Computed values

surface step CH3C(CH)CH2* + O* → CH3C(CH)CH* + OH* on the (321) face of molybdenum / RPBE//rev-vdW-DF2 / activation energy Ea (reference: reactants adsorbed separately) 1.31 eV
step TiHCl3* + H* → TiCl3* + H2* on Al3Ti(110) with Al termination / rev-vdW-DF2 (remark: this method missed its lab check; the saddle is only one stage's, and another may be higher; DFT didn't follow the whole path) / activation energy Ea (reference: reactants adsorbed separately) 0.91 eV
the reaction H2* + Cl* → HCl* + H* on Si-terminated tetragonal MoSi2(112) / RPBE//rev-vdW-DF2 / activation energy Ea (reference: reactants adsorbed separately) 1.29 eV
reaction Ti(N(CH3)2)2Cp(NH)* + H* → Ti(N(CH3)2)Cp(NH)* + HN(CH3)2* on N/Ti-terminated TiN(100) / r2SCAN+rVV10//rev-vdW-DF2 (remark: the same calculation in rev-vdW-DF2 missed its lab check) / activation energy Ea (reference: reactants adsorbed separately) 1.18 eV
reaction Ni(dmap)2* + H* → Ni(dmap)* + Hdmap* on Ni/Si-terminated NiSi(111), Hdmap: 1-dimethylamino-2-propanol, dmap: 1-dimethylamino-2-propoxide / optB88-vdW//rev-vdW-DF2 (remark: the same calculation in rev-vdW-DF2 missed its lab check; the saddle is only one stage's, and another may be higher; DFT didn't follow the whole path) / activation energy Ea (reference: reactants adsorbed separately) 1.14 eV
IrCl3(ad) + H(ad) → IrCl2(ad) + HCl(ad) on IrSi(011) (Si termination, b < a < c) / RPBE//rev-vdW-DF2 (remark: a bond is so stretched that an adsorbate may be little more than its pieces; a lower path, on which other bonds change too, may exist) / activation energy Ea (reference: reactants adsorbed separately) 0.89 eV
surface step CH2C(CH)C(CH2)O* + O* → CH2C(C)C(CH2)O* + OH* on the (10-11) face of ruthenium / RPBE//rev-vdW-DF2 / activation energy Ea (reference: reactants adsorbed separately) 1.45 eV
reaction Pt(acac)2* + H* → Pt(acac)* + Hacac* on Si-terminated PtSi(011) (axes b < a < c), Hacac: acetylacetone (enol), acac: acetylacetonate / r2SCAN+rVV10//rev-vdW-DF2 (remark: the same calculation in rev-vdW-DF2 missed its lab check; a much lower path may exist; DFT didn't follow the whole path) / activation energy Ea (reference: reactants adsorbed separately) 1.38 eV